Within r²SCAN with a full core hole, an O atom (neighbours Ga at 1.87 Å (which has 4 O), Ga at 1.91 Å (5 O), Zn at 2.15 Å (4 O), Zn at 2.24 Å (3 O); 3.17 Å from the defect) at an O vacancy (charge 0; the missing O was bonded to 1 Ga and 3 Zn; nearest metals Ga at 1.6 Å, Zn at 1.8 Å, Zn at 1.8 Å, Zn at 3.1 Å and Ga at 3.4 Å) in amorphous InGaZnO4 (cooled at 3 K/ps) (1 eV broadening, energy scale calibrated to ZnO's measured peak) (remark: such values missed their lab check; a learned potential made the glass) is found to have an E_onset (O K-edge, σ = 0.25 Mb) of 533.02 eV, a center of mass of the O K-edge XAS spectrum between 528 and 548 eV of 538.34 eV, an O K-edge XAS peak position (1st of 3 peaks) of 535.2 eV, an energy of the 2nd of 3 maxima in the oxygen K-edge X-ray absorption spectrum of 537.6 eV and a photon energy at the 3rd of 3 O K-edge absorption maxima of 544.0 eV.